crystal & space group & functional & cell volume per atom [Å3/atom] \\
\hline
Fe$_8$SbAs$_2$P & Imm2 & PBEsol & 12.6 \\